Computed values

| crystal | space group | case | theory | remark | result |
|---|---|---|---|---|---|
| AlH2 on η2-CuAl(001) with mixed Al/Cu termination (cell axes ordered b < c < a) | - | - | optB88-vdW//rev-vdW-DF2 | the same calculation in rev-vdW-DF2 missed its lab check | reaction energy for formation from Al(s) and H2(g) -0.62 eV |
| monoclinic HfO2(-111) hydroxylated to 2.3 bridged and 2.3 terminal OH groups/nm² | - | Ti atom (bonded to 4 O, and to O of the surface) of intact adsorbed Ti(OMe)4, θ = 0.76 nm⁻² | r2SCAN on r2SCAN+rVV10 geometries | a bond of the surface opens; less sure, as electrons probably drifted into a level that the hole pulls down | q_Bader(Ti) with the core hole (hole charge included) 2.04 e; increase in the adsorbate's Bader electron population with the core hole (an overestimate of the charge transfer) 0.43 |
| stibnite (antimony trisulfide) | - | Sc-on-Sb substitution (ScSb), Wyckoff 4c, CN = 5 (S), d_avg = 2.70 Å | DD-RSH-CAM | a further charge may be stable | highest thermodynamically stable charge state 2 e; lowest stable defect charge state -2 e |
| a free-standing (110) film of 6 cation layers cut from rutile (P42/mnm) GeO2 | - | 2×1 cell, bare, doped with 2 N for O and 1 O vacancy per 36 Å² cell, dopants in the middle layers | LDA on r2SCAN+rVV10 geometries | not checked against measurements | N solution energy E_sol (NH3 as source, H2O as by-product) 2.524 eV per N; doping-induced change in vacuum-level offset (absolute value) 0.02 eV |
| Ru | Fm-3m | in shear on (111) along [-1-12], other stresses relaxed | r2SCAN | - | true shear stress at a shear strain of 1.4% 2.16 GPa; true shear stress at a shear strain of 3.5% 5.40 GPa; true shear stress at a shear strain of 7% 11.3 GPa |
| interstitial H in amorphous In-Al-Zn oxide (In:Al:Zn = 3:1:2) | - | 154-atom sample no. 4 | r2SCAN | a learned potential made the glass; not checked against measurements | all-O-site mean energy relative to the global minimum found, q = +1 0.99 eV; SD of the energy over all O sites, q = +1 0.37 eV |
| reaction cyclo[CCCHCHCHCH]* → cyclo[CCCCHCHCH]* + H* on Si-terminated tetragonal WSi2(112) precovered with 14.5 Si per nm² | - | 1.24 nm² of surface per periodic cell | r2SCAN+rVV10//rev-vdW-DF2 | the same calculation in rev-vdW-DF2 missed its lab check on clean surfaces' barriers; the barrier may be far too high, as the path may not begin at the reactant's lowest pose; the surface itself rearranges; the search may have missed a lower arrangement of the layer | transition-state energy relative to that on the clean surface, both referenced to the gas phase 0.02 eV |
| elementary step Rh(hfac)* + O* → Rh* + CF3C(O)2CHC(CF3)O* on the Rh(100) surface | - | hfac: hexafluoroacetylacetonate | harmonic transition-state theory on rev-vdW-DF2 | this method missed its lab check on barriers; the saddle is only one stage's, and another may be higher; the barrier may be too low, as DFT didn't follow the whole path; the barrier may be far too high, as the path may not begin at the reactant's lowest pose; DFT didn't follow the whole path | log10 k_b (s⁻¹ per site, unit coverages) at 300 °C 5.8 |
| Sc substituting for one W atom at a depth of 2.2 Å in W(110) | - | - | rev-vdW-DF2 | this method missed its lab check on pure metals | substitutional formation energy E_form (Sc supplied by solid scandium, W removed to solid tungsten) 0.04 eV; segregation energy E_seg with respect to the same type of site at a depth of 4.4 Å (negative if this site is favoured) 0.06 eV |
| bare a-Al2O3 | - | etch step CH2F2(g) → CH2F (on 1 Al and 1 O) + F (on 1 Al) (CH2F2 breaking its C-F bond), computational cell spanning 1.11 nm² in the surface plane | transition-state theory on HSE06-D3(BJ)//r2SCAN+rVV10 | not checked against measurements; one patch of a glass that a learned potential made | log10 of the reaction rate per free site in s⁻¹ from the gas phase at 1 Torr and 25 °C -8.8; log10 of the reaction rate per free site in s⁻¹ from the gas phase at 1 Torr and 250 °C -4.3; log10 of the reaction rate per free site in s⁻¹ from the gas phase at 1 Torr and 600 °C -1.7; log10(k/s⁻¹) for barrier crossing from the adsorbed state at 25 °C -8.2; log10(k/s⁻¹) for barrier crossing from the adsorbed state at 250 °C 0.7; log10(k/s⁻¹) for barrier crossing from the adsorbed state at 600 °C 5.5 |
| shorted metal-ferroelectric-metal structure of Pca2_1 Hf0.5Zr0.5O2(001) with Ta-terminated TaN(111) as top and bottom electrodes | - | 8 cation planes thick, ordered alloy, rock-salt TaN strained to fit the film, abrupt single-domain model, polarization counted from cubic fluorite, with 1/2 O removed and 1/2 F added for each outermost cation at its top interface, polarized away from the top interface, at the interface that the polarization points toward | r2SCAN+rVV10 | not checked against measurements | 2D density of Hf(film)···Ta(electrode) close contacts 13.9 per nm²; d_min(Hf_film–Ta_electrode) 2.91 angstrom; mean interfacial bond length between film Hf and electrode Ta 3.30 angstrom |
| amorphous indium gallium oxide with an atomic In:Ga ratio of 3:1 | - | O atom (bonded to 3 In; 2.82 Å from the defect) at interstitial H (charge -1; as a hydroxyl; nearest metals In at 2.5 Å, In at 2.5 Å, In at 2.6 Å, In at 2.8 Å and In at 3.2 Å) | HSE06 on r2SCAN geometries | such values missed their lab check; a learned potential made the glass; metals trap two of the electrons, and in HSE06 such forms are almost never as stable as charge +1; includes a lasting rearrangement of the glass | nuclear quadrupole coupling constant C_Q of ¹⁷O 4.50 MHz |
| InSb (F-43m) with Te on 6.25% of the Sb sites (9.0×10²⁰ cm⁻³) | - | periodic array of neutral dopants, at the undoped r2SCAN+rVV10 lattice, no spin-orbit coupling | LAK on r2SCAN geometries | the same calculation in HSE06 missed its lab check | computed change in the gap between the host-like VBM and CBM on doping -0.013 eV |
| vanadium-doped 2H-WS2 (P63/mmc) at a doping level of 5.7×10²⁰ atoms/cm³ (3.12% W-site substitution) | - | layered bulk, neutral dopants in a periodic supercell, undoped r2SCAN+rVV10 lattice parameters, without SOC | LAK on r2SCAN+rVV10 geometries | not checked against measurements | change in VBM energy due to doping, with the host atom cores as reference 0.079 eV; spectral weight P_Km(k) of the valence band edge state 97 %; fraction of the valence band edge state on vanadium 6.4 %; CBM energy of the doped crystal relative to the pristine CBM, after alignment at the host cores 0.031 eV; conduction-band-edge spectral weight after doping 99 %; V character of the CBM 3.5 % |
| nickel disilicide (NiSi2) | Fm-3m | Pd_i diffusion | r2SCAN | - | q_Bader(Pd) at the transition state -0.89 e; magnetic moment of Pd at the transition state 0 μ_B; transition-state relaxation volume 18.5 Å3; minimum Pd-Si distance at the transition state 2.30 angstrom; minimum Pd-Ni distance at the transition state 2.46 angstrom |
| rearranged form of bare β-Ga2O3(010), then modified (O replaced by 2 Cl: 0.7 per nm²) | - | recoil ejection of GaCl from the surface, one trajectory at a recoil energy of 10.31 eV, collective outward-normal kick to GaCl including bridging ligands, 3 Ga-O and 1 Cl-Ga surface bonds, Ga 0.93 Å below the highest atom, 1.37 nm² cell, 0 K, departing species defined as the kicked atoms and any ligands hanging on them, excluding any that split off | r2SCAN molecular dynamics | - | force pulling the departing fragment back at t = 148.15 fs 0.77 eV/Å; force pulling the departing fragment back at t = 193.15 fs 2.63 eV/Å |
| the reactant complex of the gas-phase protolysis RhClI2 + HI → RhI3 + HCl | - | singlet | ωB97X-D3(BJ) | a ground state's spin is unsure | ΔS with respect to the free reactants at 298 K and 1 bar -130.8 J/(mol K) |
| the reaction Mo((CH3)3CN)2* → Mo((CH3)3CN)* + (CH3)3CN* on Mo/N-terminated β-Mo2N(001) | - | - | rev-vdW-DF2 | this method puts whole depositions too far uphill; the program warned about an electronic state | reaction energy for separately adsorbed reactants and products 1.20 eV |
| C_Si–F complex near the interface between SiO2 and the polar faces of 4H-SiC | - | 3.2 Å into the 4H-SiC from its (0001) silicon-face interface with SiO2 (interface 1) | TASK | one site in one model; its depth differs with its charge; the same calculation in HSE06 missed its lab check | E_t − E_v (+1/0), 4H-SiC 1.61 eV; E_t − E_v (0/-1), 4H-SiC 2.33 eV |
| AlN | P63mc | H on N's site at the threading mixed (a+c) dislocation, Burgers vector 1/3⟨11-23⟩, line along [0001], glide plane (1-100), lowest core structure found, one defect per 10.0 Å of line | HSE06 on r2SCAN geometries | not checked against measurements | -1/-2 charge-state transition energy in the bulk crystal, away from the dislocation, referenced to the bulk valence band edge 5.24 eV |
| solid Ga(C9H16NO2)3 (C9H16NO2 has SMILES CCOCCN=C(C)C=C(C)[O-]) | - | 4 formula units per primitive cell of the P21/c molecular crystal | r2SCAN+rVV10//rev-vdW-DF2 | the same calculation in rev-vdW-DF2 missed its lab check on differences between like compounds | static sublimation energy without vibrational contributions 179.4 kJ/mol; approximate solid-to-gas enthalpy change at 298 K (static energy change − 2RT) 174.4 kJ/mol |
| the reaction SiH2I2* → SiHI2* + H* on Ni-terminated δ-Ni2Si(100) (axes b < a < c) precovered with 5.7 Cl per nm² | - | 1.05 nm² cell | rev-vdW-DF2 | this method missed its lab check on clean surfaces' barriers | E_TS − E(separately adsorbed products) 0.76 eV; transition-state energy referenced to the vapour-phase reactant -1.34 eV; transition-state energy relative to that on the clean surface, both referenced to the gas phase 1.12 eV |
| rutile titanium dioxide | - | Pd-on-Ti substitution (PdTi), charge -1, spin 1/2, about D2h symmetry, nucleus: Pd with 6 O at 2.02 to 2.11 Å, part of the defect and with the most spin | r2SCAN on HSE06 geometries | transition-metal guests' couplings missed their lab check; the orbital term is left out, and may be large | b(¹⁰⁵Pd) [A∥ = a + 2b] -31.9 MHz |
| Fe_2 cluster on 1L-MoSe2 | - | - | r2SCAN+rVV10 | this method missed its lab check; reactions weren't searched for, so a lower one may exist | relative energy of the surface-bond-cleaving geometry versus the lowest-lying intact geometry -2.32 eV |
| H-terminated Si(111) (one H per surface Si) after addition of 1.7 HF per nm² | - | recoil ejection of F from the surface, momentum imparted along the outward normal to F lying 0.10 Å below the uppermost atom and held to the surface by 1 F-Si bond, 1.15 nm² surface cell at 0 K | r2SCAN molecular dynamics | not checked against measurements; may be off, as the trajectory didn't conserve energy well | estimated outward kinetic energy of the ejected F2(SiH) after a recoil of 4.324 eV 0.07 eV |
| C_O-H complex near the a-HfO2/a-InGaZn4O7 interface | - | 6.2 angstroms inside the InGaZn4O7 (amorphous) from interface 1 | HSE06 | one site in one model; includes a wider rearrangement of the stack; an unsure charge correction; not checked against measurements | ΔE_pass relative to H2 molecules, E_F at mid-gap of a-InGaZn4O7 (negative = exothermic) -1.61 eV |
| baddeleyite (zirconia) | - | C–Y defect pair (CO–YZr), charge +2, spin 1/2, on the O site with 3 Zr at a mean 2.09 Å, about C1 symmetry, nucleus: Zr with 6 O at 2.07 to 2.24 Å and 1 C at 2.31 Å, 2.31 Å from the atom with the most spin | r2SCAN on HSE06 geometries | - | ⁹¹Zr quadrupole coupling constant C_Q 36.5 MHz; ∫(ρ↑ − ρ↓) dV over the atom's Voronoi cell 0.117 electrons |
| β-Si3N4 | P63/m | Sc on Si's site, charge 0, spin 1/2, about Cs symmetry, nucleus: Si with 4 N at 1.71 to 1.74 Å, 1.74 Å from the atom with the most spin, the higher in isotropic coupling's size of 2 such | PBEsol on HSE06 geometries | - | ∫(ρ↑ − ρ↓) dV over the atom's Voronoi cell 0.001 electrons |
| amorphous indium zinc oxide with an atomic In:Zn ratio of 1:3 | - | Zn atom (bonded to 4 O; 3.14 Å from the defect) at an O vacancy holding two H (charge 0; as two H on metals; the missing O was bonded to 4 Zn; nearest metals Zn at 1.7 Å, Zn at 2.0 Å, Zn at 2.5 Å, Zn at 3.1 Å and Zn at 3.4 Å) | r2SCAN | not checked against measurements; a learned potential made the glass; includes a lasting rearrangement of the glass; with the core hole its sign may differ | initial-state ΔBE(Zn 1s) vs. the Zn mean in the defect-free film 0.58 eV; initial-state contribution to the Zn 1s binding energy shift, referenced to the same atom with no defect present 0.27 eV |
| cobalt monosilicide (CoSi) | P2_13 | I trapped at a vacancy of Si, I adjacent to 7 Co and 6 Si | r2SCAN | - | lowest of the three local vibrational mode energies of I (host atoms fixed) 25 meV; I LVM energy (middle of 3 modes, fixed host) 25 meV; highest I vibrational frequency ħω in the rigid-lattice approximation 28 meV |
| ScAl | Pm-3m | Ca migration by the vacancy mechanism, on Sc's site, paired with a vacancy of Sc | optB86b-vdW on r2SCAN geometries | not checked against measurements; the whole cell distorts, so it may depend on the cell's size; an upper bound; activation energies built on it missed their lab check | 3D migration barrier 1.67 eV; highest saddle-point energy for solute jumps, relative to the most stable solute–vacancy pair 1.24 eV |
| amorphous In-Ga-Zn oxide (In:Ga:Zn = 1:1:4) | - | O atom (neighbours Ga at 1.87 Å (which has 4 O), Zn at 1.96 Å (4 O), In at 2.07 Å (4 O); 3.14 Å from the defect) at interstitial H (charge -1; as H on metal; nearest metals Zn at 1.9 Å, In at 1.9 Å, Zn at 2.2 Å, Zn at 2.5 Å and Zn at 3.2 Å) | r2SCAN | such values missed their lab check; a learned potential made the glass; usually not the lowest form at this charge; includes a lasting rearrangement of the glass | nuclear quadrupole coupling constant C_Q of ¹⁷O 4.90 MHz; electric field gradient asymmetry parameter 0.50 |